With PBEsol, we obtain for trigonal Ca2 Mg1 S3 [P-3m1, trigonal] an electron effective mass of 0.43 electron masses.
With r²SCAN, we obtain for monoclinic Gd2 Mn2 O7 [C2/m, monoclinic] a density of states within about 0.4 eV of the Fermi level of 0.223 states/eV per atom, a spin polarisation near the Fermi level of 100 % and a largest spin moment on one atom of 6.781 μB.
With MACE-MPA-0+D3(BJ) (machine-learned potential), we obtain for monoclinic Cs1 Na1 S2 Zn1 [C2/c, monoclinic] (remark: without LO-TO splitting) a highest zone-center phonon of 323 cm⁻¹.
With vdW-DF2, we obtain for monoclinic Cl5 H1 Si2 [P2₁/c, monoclinic] (at 0.5 GPa) an electron effective mass of 2.47 electron masses.
With r²SCAN, we obtain for Sr2Ta2O7 [Cmc21] (+3% biaxial strain in the (001) plane) (remark: doubtful) a hole mass (harmonic mean over directions) of 1.938 m_e.
With HSE06, we obtain for trigonal Br6 Ca1 Rb1 Sb1 [P312, trigonal] a formation energy of -1.53 eV per atom.
With vdW-DF-C09, we obtain for orthorhombic Ba1 N3 Ru1 [Pmc2₁, orthorhombic] a calculated band gap of 0.00 eV.
With PBEsol, we obtain for tetragonal Bi2 Ge1 Hg1 [I-42d, tetragonal] (-1.6% uniaxial strain along [110]) a volume of 34.3 Å³ per atom.
With rev-vdW-DF2, we obtain for monoclinic Pt1 Se3 Te1 V1 [Pm, monoclinic] a magnetic moment of 0.15 μB per atom.
With SCAN, we obtain for cubic Ag1 Mg2 Ni1 [Fm-3m, cubic] a density of states within about 0.2 eV of the Fermi level of 0.417 states/eV per atom and a mean Fermi velocity of 8.039 10⁵ m/s.
Calculations on hexagonal B1 C1 Os2 [P-6m2, hexagonal] with PBEsol (remark: doubtful: the average over energy may be far from the value at the Fermi level itself, and can even change the other way) yield a density of states within about 0.4 eV of the Fermi level of 0.361 states/eV per atom.
Calculations on orthorhombic dicalcium ruthenate [Cmce, orthorhombic] (at 12 GPa) with HSE06 yield a magnetic moment of 0.29 μB per atom.
Calculations on trigonal Ge1 In1 La1 N2 O2 [P3m1, trigonal] with HSE06 (remark: doubtful) yield a hole mass (harmonic mean over directions) of 1.543 m_e.
With r2SCAN+rVV10, we obtain for trigonal F6 Mn2 Pb1 [P-31m, trigonal] (remark: doubtful: it includes the strain energy of another functional's geometry) a formation energy of -2.82 eV per atom.
Calculations on orthorhombic Ni1 Rh2 Sr2 [Immm, orthorhombic] with vdW-DF3-opt2 yield a density of states within about 0.2 eV of the Fermi level of 0.946 states/eV per atom.
Calculations on cubic iron [Fm-3m, cubic] with PBEsol yield a density of 9.375 g/cm³, a mean distance to the nearest neighbour of 2.410 Å, a lattice constant a of 3.408 Å and a mean distance from the Fe site to its 12 nearest neighbours of 2.410 Å. In the lab, it shows a = 3.59 Å (fcc, metastable fcc phase). In the lab, Fe (α, bcc, Im-3m) shows a density of 7.87 g/cm³ (298 K).